| Compound | Space group | System | Functional | Remark | Result |
|---|---|---|---|---|---|
| lanthanum indium telluride (La$_{5}$InTe$_{4}$) | I4/m, #87 | $\mathrm{P_{Te}}$, 1 out of 16 | HSE | - | density of states within about 0.4 eV of the Fermi energy 0.351 states/eV per atom |
| Ca4InSb | P4/mmm | Cd substituting for Sb, 1 in 4 | GGA-PBEsol | - | density of states within about 0.4 eV of the Fermi energy 0.610 states/eV per atom |
| tetragonal BaPdSiGe2 | I4mm | - | r2SCAN+rVV10+SOC | - | density of states within about 0.4 eV of the Fermi energy 0.337 states/eV per atom |
| intermetallic TaRuCu$_{2}$ | I4/mmm, #139 | $\mathrm{Mo_{Ru}}$, 1 out of 9 | OFR2 | - | density of states within about 0.4 eV of the Fermi energy 0.436 states/eV per atom |
| vanadium ruthenium molybdenum oxide (VRuMo$_{2}$O$_{10}$) | P4, #75 | - | OFR2 | - | density of states within about 0.4 eV of the Fermi energy 0.199 states/eV per atom; near-E$_{F}$ spin polarization 47.57 %; highest spin magnetic moment among all atomic sites 0.810 μB |
| SnHfS$_{2}$Te$_{2}$ | P$\bar{3}$m1, #164 | $\mathrm{I_{S}}$, 1 out of 8 | HSE06+D3(BJ) | - | density of states within about 0.4 eV of the Fermi energy 0.231 states/eV per atom |
| La6RhSb2 | P31m | - | OFR2 | - | density of states within about 0.4 eV of the Fermi energy 1.178 states/eV per atom |
| Ba2TiMoO6 | Fm-3m | neutral titanium vacancy, 40-atom cell | vdW-DF3-opt2 | doubtful | density of states within about 0.4 eV of the Fermi energy 0.213 states/eV per atom |